Calculated properties

| Crystal | System | Theory | Remark | Result |
|---|---|---|---|---|
| three-N-backbonded Si dangling bond plus NH2 near the interface between Si3N4 and the polar faces of Al0.25Ga0.75N | depth 1.0 Å in a-Si3N4 from interface 2 with the N face (000-1) of Al0.25Ga0.75N | r²SCAN | one site in one model; the site was built around H, so may be tight; a lower structure may be missing; not checked against measurements | binding energy (positive if bound) relative to a free NH2 radical (charge 0 before and after) 4.27 eV; binding energy (positive if bound) relative to a free NH2 radical (Fermi level at the VBM of Al0.25Ga0.75N) 1.73 eV; binding energy (positive if bound) relative to a free NH2 radical (Fermi level at mid-gap of Al0.25Ga0.75N) 3.18 eV; binding energy (positive if bound) relative to a free NH2 radical (Fermi level at the CBM of Al0.25Ga0.75N) 4.27 eV |
| a Ga dangling bond (backed by three N) with added NH2 near the interface of SiO2 on the polar faces of Al0.25Ga0.75N | 0.6 Å into the Al0.25Ga0.75N from interface 1, the metal face, (0001), of Al0.25Ga0.75N against SiO2 | HISS | one site in one model; the site was built around H, so may be tight; a lower structure may be missing; its depth differs with its charge; not checked against measurements | binding energy (positive if bound) relative to a free NH2 radical (charge +1 before and after) 1.23 eV |